{"formula": "amorphous phase of In-Ga-Zn-O with 3:1:2 cation stoichiometry", "case": "In atom (neighbours O at 2.09, 2.12, 2.15, 2.20 and 2.32 Å; nearest metal Zn at 2.86 Å; 3.5 Å from the defect) at interstitial H (charge +1; as a hydroxyl; nearest metals Zn at 2.3 Å, Zn at 2.5 Å, Zn at 2.5 Å, In at 2.6 Å and In at 2.7 Å)", "xc": "r2SCAN ΔSCF", "remark": "not checked against measurements; a learned potential made the glass; without the cell's charged background, about 0.2 eV higher per unit of positive charge", "ΔBE(In 3d) relative to the In mean in the defect-free film [eV]": 0.22}
{"formula": "bixbyite In2O3", "sg": "Ia-3", "case": "interstitial O next to interstitial O, charge 0, atom: In with 7 O at 2.16 to 2.22 Å, 2.2 Å from the defect", "xc": "r2SCAN ΔSCF", "remark": "such values missed their lab check, which had only other elements", "In 3d BE shift referenced to the same crystallographic site in the pristine host [eV]": -0.03, "In 3d core-level binding energy shift relative to the average over In sites in the perfect crystal [eV]": -0.02, "initial-state In 3d binding-energy shift with respect to the corresponding site in the pristine crystal [eV]": -0.09, "final-state term of the In 3d CLS (referenced to the equivalent site in the defect-free bulk) [eV]": 0.06}
{"formula": "amorphous In-Ga-Zn oxide (In:Ga:Zn = 3:1:1)", "case": "In atom (with a share of the trapped electrons; neighbours O at 2.16, 2.22, 2.25, 2.32 and 2.33 Å; nearest metal In at 2.88 Å; 1.8 Å from the defect) at an O vacancy (charge 0; the missing O was bonded to 3 In; nearest metals In at 1.7 Å, In at 1.8 Å, In at 2.2 Å, In at 3.2 Å and Ga at 3.6 Å)", "xc": "LAK ΔSCF on r2SCAN geometries", "remark": "not checked against measurements; a learned potential made the glass", "ΔBE(In 3d) relative to the In mean in the defect-free film [eV]": -0.37}
{"formula": "amorphous InGaZnO4 of low density (5.24 g/cm³)", "case": "In atom (with a share of the trapped electrons; neighbours O at 2.05, 2.10, 2.15 and 2.22 Å; nearest metal In at 2.81 Å; 5.82 Å from the defect) at an O vacancy holding one H (charge -1; as H on metal; the missing O was bonded to 2 Ga and 1 Zn; nearest metals Ga at 1.8 Å, Zn at 2.0 Å, Ga at 2.8 Å, Zn at 3.1 Å and Zn at 3.6 Å)", "xc": "r2SCAN ΔSCF", "remark": "not checked against measurements; a learned potential made the glass; it may ionize in a larger cell; metals trap two of the electrons, and in HSE06 such forms are almost never as stable as charge +1; without the cell's charged background, about 0.2 eV higher per unit of positive charge", "ΔBE(In 3d) relative to the In mean in the defect-free film [eV]": -0.74}
{"formula": "amorphous phase of In-Ga-Zn-O with 2:1:1 cation stoichiometry", "case": "In atom (neighbours O at 2.05, 2.07, 2.19, 2.19 and 2.35 Å; nearest metal In at 3.21 Å; 2.08 Å from the defect) at an O vacancy (charge +2; the missing O was bonded to 1 In and 2 Ga; nearest metals In at 2.1 Å, Ga at 2.6 Å, Ga at 2.7 Å, Zn at 3.2 Å and In at 3.3 Å)", "xc": "LAK ΔSCF on r2SCAN geometries", "remark": "not checked against measurements; a learned potential made the glass; without the cell's charged background, about 0.2 eV higher per unit of positive charge", "ΔBE(In 3d) relative to the In mean in the defect-free film [eV]": 0.74}
{"formula": "amorphous phase of In-Ga-Zn-O with 2:1:2 cation stoichiometry", "case": "In atom (with a share of the trapped electrons; neighbours O at 2.11, 2.12, 2.14 and 2.31 Å; nearest metal Ga at 2.75 Å; 1.92 Å from the defect) at an O vacancy (charge 0; the missing O was bonded to 3 In and 1 Ga; nearest metals Ga at 1.6 Å, In at 1.9 Å, In at 2.4 Å, In at 2.4 Å and Ga at 3.5 Å)", "xc": "LAK ΔSCF on r2SCAN geometries", "remark": "not checked against measurements; a learned potential made the glass", "ΔBE(In 3d) relative to the In mean in the defect-free film [eV]": -0.06}
{"formula": "amorphous In-Ga-Zn oxide (In:Ga:Zn = 5:1:3)", "case": "In atom (neighbours O at 2.16, 2.18, 2.22, 2.23, 2.46 and 2.53 Å; H at 1.78 Å; nearest metal Zn at 2.97 Å; 1.78 Å from the defect) at interstitial H (charge -1; as H on metal; nearest metals In at 1.8 Å, In at 2.1 Å, Zn at 2.3 Å, In at 3.2 Å and In at 3.3 Å)", "xc": "LAK ΔSCF on r2SCAN geometries", "remark": "not checked against measurements; a learned potential made the glass; usually not the lowest form at this charge; includes a lasting rearrangement of the glass; without the cell's charged background, about 0.2 eV higher per unit of positive charge", "ΔBE(In 3d) relative to the In mean in the defect-free film [eV]": -0.37}
{"formula": "a-InGaO (In:Ga = 1:1)", "case": "In atom (with a share of the trapped electrons; neighbours O at 2.11, 2.15 and 2.20 Å; nearest metal Ga at 2.62 Å; 1.71 Å from the defect) at an O vacancy (charge 0; the missing O was bonded to 2 In and 1 Ga; nearest metals Ga at 1.5 Å, In at 1.7 Å, In at 2.7 Å, Ga at 3.1 Å and Ga at 3.2 Å)", "xc": "LAK ΔSCF on r2SCAN geometries", "remark": "not checked against measurements; a learned potential made the glass", "ΔBE(In 3d) relative to the In mean in the defect-free film [eV]": -0.01}
{"formula": "amorphous In-Ga oxide (In:Ga = 3:1)", "case": "In atom (with a share of the trapped electrons; neighbours O at 2.13, 2.21, 2.27 and 2.27 Å; nearest metal In at 2.72 Å; 5.64 Å from the defect) at interstitial H (charge -1; as a hydroxyl; nearest metals In at 2.6 Å, In at 2.6 Å, In at 2.6 Å, In at 2.8 Å and In at 3.1 Å)", "xc": "r2SCAN ΔSCF", "remark": "not checked against measurements; a learned potential made the glass; it may ionize in a larger cell; metals trap two of the electrons, and in HSE06 such forms are almost never as stable as charge +1; includes a lasting rearrangement of the glass; without the cell's charged background, about 0.2 eV higher per unit of positive charge", "ΔBE(In 3d) relative to the In mean in the defect-free film [eV]": -0.81}
{"formula": "CuAu-I ordered In0.5Ga0.5As", "case": "As vacancy, In and Ga in alternate (001) planes (the real alloy is mostly random), charge +1, atom: In with 3 As at 2.68 to 2.75 Å and 1 In at 3.04 Å, 2.1 Å from the defect", "xc": "r2SCAN ΔSCF", "remark": "such values missed their lab check, which had only other elements; one k-point can split like atoms by about 0.3 eV", "change in indium 3d binding energy from its perfect-crystal value [eV]": 0.13, "In 3d initial-state CLS vs. defect-free bulk [eV]": 0.24, "ΔEB(In 3d) due to final-state effects (vs. the pristine host) [eV]": -0.11}
{"formula": "amorphous In-Ga-Zn oxide (In:Ga:Zn = 1:4:1)", "case": "In atom (neighbours O at 2.08, 2.13, 2.15, 2.21, 2.21 and 2.25 Å; nearest metal Ga at 2.82 Å), defect-free, quenched sample 2", "xc": "LAK ΔSCF on r2SCAN geometries", "remark": "not checked against measurements; a learned potential made the glass", "ΔBE(In 3d) relative to the In mean in the defect-free film [eV]": -0.29}
{"formula": "amorphous phase of In-Ga-Zn-O with 1:3:6 cation stoichiometry", "case": "In atom (neighbours O at 2.03, 2.14, 2.34 and 2.59 Å; H at 1.73 Å; nearest metal Zn at 3.16 Å; 1.73 Å from the defect) at an O vacancy holding one H (charge -1; as H on metal; the missing O was bonded to 1 In and 2 Zn; nearest metals Zn at 1.8 Å, In at 2.1 Å, Zn at 2.8 Å, Zn at 2.8 Å and Zn at 3.0 Å)", "xc": "LAK ΔSCF on r2SCAN geometries", "remark": "not checked against measurements; a learned potential made the glass; it may ionize in a larger cell; metals trap two of the electrons, and in HSE06 such forms are almost never as stable as charge +1; without the cell's charged background, about 0.2 eV higher per unit of positive charge", "ΔBE(In 3d) relative to the In mean in the defect-free film [eV]": 0.05}
{"formula": "amorphous In-Ga-Zn oxide (In:Ga:Zn = 4:1:1)", "case": "random atom, defect-free", "xc": "HSE06 ΔSCF on r2SCAN geometries", "remark": "not checked against measurements; a learned potential made the glass", "mean In 3d core-level binding-energy shift over 8 sites (relative to the In mean in the defect-free film) [eV]": -0.01, "In 3d binding energy minus its mean over In atoms in the defect-free film, lowest of 8 sites [eV]": -0.50, "In 3d core-level binding energy shift relative to the In average in the defect-free film (maximum over 8 sites) [eV]": 0.40, "1σ spread of the In 3d core-level binding-energy shift over 8 sites [eV]": 0.25, "average In 3d binding energy shift of the 3 In atoms coordinated by 5 O, with respect to the In average in the defect-free film [eV]": 0.06, "average In 3d binding energy shift of the 4 In atoms coordinated by 6 O, with respect to the In average in the defect-free film [eV]": -0.17}
{"formula": "amorphous phase of In-Ga-Zn-O with 4:2:3 cation stoichiometry", "case": "In atom (with a share of the trapped electrons; neighbours O at 2.07, 2.21, 2.31 and 2.37 Å; nearest metal In at 2.75 Å; 5.71 Å from the defect) at interstitial H (charge -1; as a hydroxyl; nearest metals In at 2.6 Å, In at 2.7 Å, In at 3.0 Å, Zn at 3.0 Å and In at 3.2 Å)", "xc": "HSE06 ΔSCF on r2SCAN geometries", "remark": "not checked against measurements; a learned potential made the glass; metals trap two of the electrons, and in HSE06 such forms are almost never as stable as charge +1; without the cell's charged background, about 0.2 eV higher per unit of positive charge", "ΔBE(In 3d) relative to the In mean in the defect-free film [eV]": -0.23}
{"formula": "amorphous In-Ga-Zn oxide (In:Ga:Zn = 5:1:6)", "case": "In atom (with a share of the trapped electrons; neighbours O at 2.07, 2.13, 2.18 and 2.28 Å; nearest metal Ga at 2.70 Å; 1.83 Å from the defect) at an O vacancy (charge 0; the missing O was bonded to 2 In, 1 Ga and 1 Zn; nearest metals Ga at 1.6 Å, In at 1.8 Å, Zn at 2.3 Å, In at 2.7 Å and In at 3.5 Å)", "xc": "HSE06 ΔSCF on r2SCAN geometries", "remark": "not checked against measurements; a learned potential made the glass", "ΔBE(In 3d) relative to the In mean in the defect-free film [eV]": -0.34}
{"formula": "a-InZnO (In:Zn = 1:1)", "case": "In atom (neighbours O at 2.10, 2.18, 2.18, 2.19, 2.27 and 2.42 Å; nearest metal In at 3.23 Å; 3.53 Å from the defect) at an O vacancy (charge +2; the missing O was bonded to 3 In and 1 Zn; nearest metals In at 2.1 Å, Zn at 2.5 Å, In at 2.6 Å, In at 2.6 Å and In at 3.5 Å)", "xc": "LAK ΔSCF on r2SCAN geometries", "remark": "not checked against measurements; a learned potential made the glass; includes a lasting rearrangement of the glass; without the cell's charged background, about 0.2 eV higher per unit of positive charge", "ΔBE(In 3d) relative to the In mean in the defect-free film [eV]": -0.26}
{"formula": "amorphous In-Ga-Zn oxide (In:Ga:Zn = 1:2:1)", "case": "In atom (with a share of the trapped electrons; neighbours O at 2.08, 2.17, 2.34 and 2.34 Å; nearest metal In at 2.73 Å; 3.35 Å from the defect) at an O vacancy holding one H (charge -1; as H on metal; the missing O was bonded to 1 Ga and 3 Zn; nearest metals Zn at 1.7 Å, Zn at 1.8 Å, Zn at 2.3 Å, Ga at 2.8 Å and In at 3.5 Å)", "xc": "HSE06 ΔSCF on r2SCAN geometries", "remark": "not checked against measurements; a learned potential made the glass; metals trap two of the electrons, and in HSE06 such forms are almost never as stable as charge +1; without the cell's charged background, about 0.2 eV higher per unit of positive charge", "ΔBE(In 3d) relative to the In mean in the defect-free film [eV]": -0.57}
{"formula": "amorphous HfO2/amorphous InGa3Zn2O8 heterostructure", "case": "In atom (bonded to 5 O at 2.06 to 2.36 Å; 6.0 Å into the amorphous InGa3Zn2O8 from the interface) in a stack", "xc": "HSE06 ΔSCF", "remark": "atoms' shifts narrowly missed their lab check; one small model of the interface", "In 3d core-level shift with respect to the mean binding energy in the a-InGa3Zn2O8 interior [eV]": 0.22}
{"formula": "a-InGaO (In:Ga = 1:2)", "case": "In atom (with a share of the trapped electrons; neighbours O at 2.14, 2.18, 2.19, 2.22 and 2.38 Å; nearest metal Ga at 2.68 Å; 1.9 Å from the defect) at an O vacancy (charge 0; the missing O was bonded to 2 In and 2 Ga; nearest metals Ga at 1.5 Å, In at 1.9 Å, In at 2.3 Å, Ga at 2.5 Å and Ga at 3.4 Å)", "xc": "LAK ΔSCF on r2SCAN geometries", "remark": "not checked against measurements; a learned potential made the glass", "ΔBE(In 3d) relative to the In mean in the defect-free film [eV]": -0.67}
{"formula": "a-InZnO (In:Zn = 1:3)", "case": "In atom (with a share of the trapped electrons; neighbours O at 2.12, 2.15 and 2.16 Å; nearest metal Zn at 3.12 Å; 3.01 Å from the defect) at interstitial H (charge -1; as a hydroxyl; nearest metals Zn at 2.6 Å, In at 2.7 Å, In at 2.8 Å, Zn at 2.9 Å and Zn at 2.9 Å)", "xc": "r2SCAN ΔSCF", "remark": "not checked against measurements; a learned potential made the glass; it may ionize in a larger cell; metals trap two of the electrons, and in HSE06 such forms are almost never as stable as charge +1; without the cell's charged background, about 0.2 eV higher per unit of positive charge", "ΔBE(In 3d) relative to the In mean in the defect-free film [eV]": -0.67}
{"formula": "amorphous phase of In-Ga-Zn-O with 1:3:2 cation stoichiometry", "case": "metal with a share of the trapped electrons at an O vacancy holding one H (charge -1; with two electrons trapped on metals)", "xc": "r2SCAN ΔSCF", "remark": "not checked against measurements; a learned potential made the glass; without the cell's charged background, about 0.2 eV higher per unit of positive charge; some sites may ionize in a larger cell; some sites include a lasting rearrangement of the glass; most sites are probably less stable than at charge +1", "mean shift in In 3d core-electron binding energy (ΔCEBE) across 10 sites where the atom is indium, measured from that element's average in the defect-free film [eV]": -0.48, "min. ΔBE(In 3d) (10 In sites, vs. mean In BE of the defect-free film) [eV]": -1.00, "In 3d core-level binding energy shift relative to the In average in the defect-free film (maximum over 10 sites where the atom is In) [eV]": -0.18, "average In 3d binding energy shift of the 3 In atoms coordinated by 3 O, with respect to the In average in the defect-free film [eV]": -0.49, "average In 3d binding energy shift of the 7 In atoms coordinated by 4 O, with respect to the In average in the defect-free film [eV]": -0.47}
{"formula": "amorphous In-Ga-Zn oxide (In:Ga:Zn = 1:1:2)", "case": "In atom (with a share of the trapped electrons; neighbours O at 2.10, 2.10, 2.12 and 2.13 Å; nearest metal In at 2.93 Å; 2.44 Å from the defect) at an O vacancy (charge 0; the missing O was bonded to 2 In and 1 Ga; nearest metals In at 2.0 Å, In at 2.4 Å, Ga at 2.6 Å, Zn at 3.1 Å and In at 3.8 Å)", "xc": "HSE06 ΔSCF on r2SCAN geometries", "remark": "not checked against measurements; a learned potential made the glass", "ΔBE(In 3d) relative to the In mean in the defect-free film [eV]": -0.78}
{"formula": "amorphous phase of In-Ga-Zn-O with 10:1:1 cation stoichiometry", "case": "In atom (neighbours O at 2.05, 2.05, 2.11, 2.28 and 2.31 Å; nearest metal Zn at 3.06 Å; 2.58 Å from the defect) at an O vacancy (charge +2; the missing O was bonded to 2 In and 1 Zn; nearest metals In at 2.1 Å, Zn at 2.2 Å, In at 2.6 Å, In at 3.3 Å and In at 3.4 Å)", "xc": "LAK ΔSCF on r2SCAN geometries", "remark": "not checked against measurements; a learned potential made the glass; without the cell's charged background, about 0.2 eV higher per unit of positive charge", "ΔBE(In 3d) relative to the In mean in the defect-free film [eV]": 0.16}
{"formula": "a-InGaO (In:Ga = 1:5)", "case": "In atom (with a share of the trapped electrons; neighbours O at 2.23, 2.43, 2.44 and 2.44 Å; nearest metal Ga at 3.04 Å; 2.01 Å from the defect) at an O vacancy holding one H (charge -1; as H on metal; the missing O was bonded to 1 In and 2 Ga; nearest metals Ga at 1.9 Å, In at 2.0 Å, Ga at 2.4 Å, Ga at 3.4 Å and Ga at 3.6 Å)", "xc": "LAK ΔSCF on r2SCAN geometries", "remark": "not checked against measurements; a learned potential made the glass; metals trap two of the electrons, and in HSE06 such forms are almost never as stable as charge +1; without the cell's charged background, about 0.2 eV higher per unit of positive charge", "ΔBE(In 3d) relative to the In mean in the defect-free film [eV]": -0.58}
{"formula": "amorphous In-Zn oxide (In:Zn = 5:1)", "case": "In atom (with a share of the trapped electrons; neighbours O at 2.05, 2.24, 2.27 and 2.31 Å; nearest metal In at 3.12 Å; 1.84 Å from the defect) at an O vacancy (charge 0; the missing O was bonded to 3 In and 1 Zn; nearest metals In at 1.8 Å, Zn at 2.4 Å, In at 2.6 Å, In at 2.7 Å and In at 3.0 Å)", "xc": "HSE06 ΔSCF on r2SCAN geometries", "remark": "not checked against measurements; a learned potential made the glass; it may ionize in a larger cell", "ΔBE(In 3d) relative to the In mean in the defect-free film [eV]": -0.61}